Computed values

TASK on r2SCAN geometries run on heavily Tl-doped 4H-SiC (P6_3mc) with 2.78% substitution on the C sublattice (1.3×10²¹ cm⁻³), neutral dopant in a periodic supercell, hexagonal site with 4 Si neighbors, undoped r2SCAN lattice parameters, 3m site symmetry, without SOC (remark: not checked against measurements; another form is close in energy, and other methods may prefer it) finished: theoretical mean energy of the lowest minority-spin impurity band in the gap (above the valence band edge) = 1.41 eV, theoretical bottom of the lowest minority-spin impurity band in the gap (above the valence band edge) = 1.28 eV, theoretical top of the lowest minority-spin impurity band in the gap (above the valence band edge) = 1.47 eV, filling of the lowest minority-spin impurity band in the gap = 100 %, share on Tl of the lowest minority-spin impurity band in the gap = 32 %, share on Tl's neighbors of the lowest minority-spin impurity band in the gap = 26 %
LAK on r2SCAN geometries run on O-doped 4H-SiC (P6₃mc, 1.56% of Si sites substituted, 7.6×10²⁰ cm⁻³), q = 0 dopants repeated periodically, hexagonal site bonded to 4 C, r2SCAN lattice constants of the undoped host, Cₛ site symmetry, spin-orbit omitted (remark: not checked against measurements; another form is close in energy, and other methods may prefer it) finished: theoretical mean energy of the lowest minority-spin impurity band in the gap (above the valence band edge) = 1.94 eV, theoretical bottom of the lowest minority-spin impurity band in the gap (above the valence band edge) = 1.76 eV, theoretical top of the lowest minority-spin impurity band in the gap (above the valence band edge) = 2.06 eV, filling of the lowest minority-spin impurity band in the gap = 0.0 %, share on O of the lowest minority-spin impurity band in the gap = 9 %, share on O's neighbors of the lowest minority-spin impurity band in the gap = 46 %
TASK on r2SCAN geometries run on monoclinic β polymorph of Ga2O3 (C2/m) with Ga-site Se doping (site fraction 4.17%, dopant density 1.6×10²¹/cm³), neutral impurity under periodic boundary conditions, site surrounded by 4 O, site-symmetry group m (Cs), cell held at the undoped r2SCAN lattice, without spin-orbit coupling (remark: not checked against measurements; another form is close in energy, and other methods may prefer it) finished: theoretical mean energy of the lowest minority-spin impurity band in the gap (above the valence band edge) = 1.10 eV, theoretical bottom of the lowest minority-spin impurity band in the gap (above the valence band edge) = 0.82 eV, theoretical top of the lowest minority-spin impurity band in the gap (above the valence band edge) = 1.19 eV, filling of the lowest minority-spin impurity band in the gap = 100 %, share on Se of the lowest minority-spin impurity band in the gap = 16 %, share on Se's neighbors of the lowest minority-spin impurity band in the gap = 67 %
r2SCAN on r2SCAN+rVV10 geometries run on HfS2, P-3m1 phase, with 2.08% of S replaced by As (6.2 × 10^20 cm^-3), layered bulk, periodic dopants (q = 0), undoped r2SCAN+rVV10 cell, w/o SOC (remark: not checked against measurements; the valence band edge is ill-defined) finished: theoretical mean energy of the lowest minority-spin impurity band in the gap (above the valence band edge) = 0.10 eV, theoretical bottom of the lowest minority-spin impurity band in the gap (above the valence band edge) = 0.02 eV, theoretical top of the lowest minority-spin impurity band in the gap (above the valence band edge) = 0.25 eV, filling of the lowest minority-spin impurity band in the gap = 100 %, share on As of the lowest minority-spin impurity band in the gap = 26 %, share on As's neighbors of the lowest minority-spin impurity band in the gap = 16 %
HSE06 on r2SCAN geometries run on 4H-SiC (P63mc) with V on 2.78% of the C sites (1.3×10²¹ cm⁻³), periodic array of neutral dopants, site beside 4 Si (hexagonal), at the undoped r2SCAN lattice, site symmetry m, no spin-orbit coupling (remark: not checked against measurements; another form is close in energy, and other methods may prefer it) finished: theoretical mean energy of the lowest minority-spin impurity band in the gap (above the valence band edge) = 0.59 eV, theoretical bottom of the lowest minority-spin impurity band in the gap (above the valence band edge) = 0.56 eV, theoretical top of the lowest minority-spin impurity band in the gap (above the valence band edge) = 0.70 eV, filling of the lowest minority-spin impurity band in the gap = 100 %, share on V of the lowest minority-spin impurity band in the gap = 43 %, share on V's neighbors of the lowest minority-spin impurity band in the gap = 25 %
HSE06 on r2SCAN geometries run on 3C-SiC (F-43m) with Zn on 6.25% of the C sites (3.0×10²¹ cm⁻³), periodic array of neutral dopants, at the undoped r2SCAN lattice, no spin-orbit coupling (remark: not checked against measurements; the valence band edge is ill-defined) finished: theoretical mean energy of the lowest minority-spin impurity band in the gap (above the valence band edge) = 1.99 eV, theoretical bottom of the lowest minority-spin impurity band in the gap (above the valence band edge) = 1.79 eV, theoretical top of the lowest minority-spin impurity band in the gap (above the valence band edge) = 2.23 eV, filling of the lowest minority-spin impurity band in the gap = 76 %, share on Zn of the lowest minority-spin impurity band in the gap = 26 %, share on Zn's neighbors of the lowest minority-spin impurity band in the gap = 31 %